DFT results

Within HSE06-D3(BJ) on r2SCAN+rVV10 geometries, a parallel bilayer of H-MoTe2 in AbA AbA stacking (at 1 GPa vertical pressure, sites listed from the bottom up, capitals for anions) (remark: not checked against measurements; sensitive to the layer spacing, which this method didn't relax) is found to have an energy (enthalpy) difference with respect to the AbA BcB configuration of 233.84 meV per unit cell. a parallel bilayer of WSe2 midway between AbA BcB and AbA CaC stacking (under a vertical pressure of 8 GPa, sites lettered from the bottom, anions in capitals) was studied in rev-vdW-DF2 (remark: not checked against measurements; sensitive to the choice of valence shells), where its energy (enthalpy) difference with respect to the AbA BcB configuration equals 65.62 meV per unit cell and its van der Waals gap (distance between facing atomic planes) equals 2.771 Å. Within r2SCAN+rVV10, a parallel bilayer of MoS2 with its upper layer shifted 5/12 of the cell's long diagonal from AbA AbA stacking (under a vertical pressure of 1 GPa, sites lettered from the bottom, anions in capitals, AbA BcB is at 1/3) (remark: not checked against measurements) is found to have an energy (enthalpy) difference with respect to the AbA BcB configuration of 11.40 meV per unit cell, a van der Waals gap (distance between facing atomic planes) of 3.047 Å and an electrostatic potential step Δφ across the slab (vacuum above minus below) of -45.1 mV. Within r2SCAN+rVV10, a parallel bilayer of MoSe2 with its upper layer shifted 1/6 of the cell's long diagonal from AbA AbA stacking (under a vertical pressure of 0.5 GPa, sites lettered from the bottom, anions in capitals, AbA BcB is at 1/3) (remark: not checked against measurements) is found to have an energy (enthalpy) difference with respect to the AbA BcB configuration of 55.37 meV per unit cell, a van der Waals gap (distance between facing atomic planes) of 3.534 Å and an electrostatic potential step Δφ across the slab (vacuum above minus below) of -9.6 mV. Within LDA, AA-stacked bilayer WS<sub>2</sub> (parallel, AbA AbA) (at 2 GPa vertical pressure, sites listed from the bottom up, capitals for anions) (remark: not checked against measurements) is found to have an energy (enthalpy) difference with respect to the AbA BcB configuration of 135.53 meV per unit cell and a van der Waals gap (distance between facing atomic planes) of 3.396 Å.